Calculated properties

formula, symmetry, system, functional, remark, CBM depth below vacuum [eV]
usovite (Al2MgCaBa2F14), -, "(310) slab, a half layer of F termination above 3 F, a half layer of F and 2 F, from the bulk band edges", HSE06, -, 0.7
(010) Fe11O12 surface, "P-1, #2", "O termination above Fe4O3, from the bulk band edges", r²SCAN+U, -, 3.0
(010) SnTlPS4 surface, "Pna21, #33", "Tl (out of TlPS) termination above S, S, PS (out of TlPS), Sn, S, S, Sn, TlPS, S, S, S, S, TlPS and Sn, from the bulk band edges", r²SCAN+rVV10, -, 3.2
(152) ordered ZnTe0.8S0.2 surface, "Imm2, #44", "Zn termination above Zn3Te4S, from the bulk band edges", r²SCAN+rVV10, -, 3.8
(100) Zn2La2SbAsO2 surface, "P4mm, #99", "LaZnSbO termination above LaZnAsO, from the bulk band edges", r²SCAN, -, 3.3
(110) ordered Mg0.75Cd0.25S surface, "P-43m, #215", "MgCdS2 termination above Mg2S2, from the bulk band edges", r²SCAN, -, 3.5
(110) spinel MgYb2S4 surface, -, "0.5 S (out of YbS2) termination above YbMgS2, from the bulk band edges", r²SCAN, -, 6.5
fergusonite YNbO4, C2/c, "(11-1) surface, ending in O over Y, from the bulk band edges", HSE06, -, 1.4
(001) MgSrP3O2N5 surface, "P21/c, #14", "P termination above 2 N, from the bulk band edges", r²SCAN, -, 0.9
(010) perovskite strontium stannate surface, "Pnma, #62", "O termination above Sn, from the bulk band edges", HSE06, -, 3.4
C10H8N14Zn, P-1, "(001) surface, ending in H over N, from the bulk band edges", r²SCAN+rVV10, -, 2.7
(100) MnRbO2 surface, "P-1, #2", "Rb termination above Rb and Rb, from the bulk band edges", HSE06, -, -0.7
(112) Pb2KBr5 surface, "I4/mcm, #140", "a half layer of Br termination above Br, from the bulk band edges", r²SCAN+rVV10, -, 3.5
K2AlF5, P4/mmm, "(101) surface, ending in half a plane of KF over 2 F, from the bulk band edges", HSE06, -, 0.3
(010) Au2ZnF8 surface, "P21/c, #14", "F termination above AuF2 (out of AuF3), F (out of AuF3) and Zn, from the bulk band edges", r²SCAN, -, 6.5
(100) α-Hg3S2Cl2 surface, -, "a half layer of Cl termination above a half layer of Hg, a half layer of Cl and Hg, from the bulk band edges", HSE06, -, 4.5
(101) PtP2O6 surface, "Pmna, #53", "a half layer of O termination above O and P, from the bulk band edges", r²SCAN, -, 5.2
(100) AgTi4P6O24 surface, "P-1, #2", "O (out of AgO2) termination above O, from the bulk band edges", r²SCAN, -, 8.1
(101) GaCd2AgSe4 surface, "I-42m, #121", "a half layer of Ag termination above Se, from the bulk band edges", HSE06, -, 4.6
(100) AlH2P3O10·2H2O surface, "P2/c, #13", "H termination above a half layer of O, H, H, a half layer of O and P, from the bulk band edges", r²SCAN+rVV10, -, 0.5
(100) C12H12Dy2N2O16 surface, "P-1, #2", "H (out of CH2O) termination above CH, H (out of HN), H, H, a half layer of O, H, N (out of HN), C (out of CH) and C, from the bulk band edges", HSE06, 4f levels left out, 1.6
In4As3P, P-43m, "(110) surface, ending in In2AsP over In2As2, from the bulk band edges", HSE06, -, 4.6
(112) CuAu-ordered GaAs0.5P0.5 surface, -, "Ga2AsP termination above Ga2AsP, from the bulk band edges", HSE06, -, 3.6
(10-1) C18H10Cl8CuF4N2S2 surface, "P-1, #2", "H termination above Cl, from the bulk band edges", r²SCAN+rVV10, -, 4.1